Computed values

In experiments on Ta2O5 (phase not stated), the band gap is 3.85 eV (crystalline). HSE06 gives orthorhombic Ta2O5 in Cmmm a theoretical widest gap near the Fermi level of 3.663 eV and a theoretical gap between filled and empty levels of 3.663 eV. r2SCAN predicts that the (311) surface of RuRh3 in Pm-3m (9.1 Å film) has a surface energy of 2.82 J/m2. PBEsol gives the (100) face of tetragonal Y2HfRh2 in P4/mbm (d_slab = 6.9 Å) a density of states within about 0.2 eV of the Fermi level of 1.113 states/eV per atom. PBEsol predicts that tetragonal CsRbSr2Sb2 in P4mm has a volume of 45.3 Å³/atom. PBEsol gives the (101) surface of Nb4Sn3 in I4/mmm (3.5 Å film) a density of states within about 0.2 eV of the Fermi level of 0.971 states/eV per atom. r2SCAN+SOC gives the (001) face of orthorhombic ScPdGa in Pnma (d_slab = 11.2 Å) a density of states within about 0.2 eV of the Fermi level of 0.738 states/eV per atom. PBEsol predicts that a neutral vacant Au site (VAu) (12-fold site) in orthorhombic Au8AgIn2 in Immm (33-atom simulation cell) has a density of states within about 0.4 eV of the Fermi level of 0.321 states/eV per atom. HSE06 gives the (010) face of monoclinic W2Mo2Co in Cm (d_slab = 6.3 Å) a density of states within about 0.2 eV of the Fermi level of 0.572 states/eV per atom, a spin polarisation near the Fermi level of 3.03 % and a largest spin moment on one atom of 2.088 μB.